| compound | case | theory | remark | ¹⁷O QCC (C_Q) [MHz] |
|---|---|---|---|---|
| InGaZnO4 in the amorphous phase | O atom (bonded to 2 In and 1 Zn; to 2 In, 1 Ga and 1 Zn without the defect; 2.57 Å from the defect) at an O vacancy holding one H (charge +1; as H on metal; the missing O was bonded to 1 In, 1 Ga and 2 Zn; nearest metals Ga at 1.9 Å, Zn at 2.3 Å, Zn at 2.4 Å, In at 2.5 Å and Zn at 3.2 Å) | HSE06 on r2SCAN geometries | such values missed their lab check; a learned potential made the glass | 3.82 |